Calculated properties

HSE run on CrRh (110) surface [No. 123], 7.4-Å-thick slab finished: computed band gap = 0.0 eV
r2SCAN+rVV10 run on W2VReS8 [Pmm2], As substituting for S (site 4 of 4), 1 in 16 finished: substitution energy = 2.0 eV
HSE run on Ga2PBi (110) surface [No. 122], 8.3-Å-thick slab finished: computed smallest direct gap = 1.587 eV
HSE run on FeCo3Ni3 [P63/m], (0001) surface, 10.0 Å film finished: largest spin moment on one atom = 3.313 μB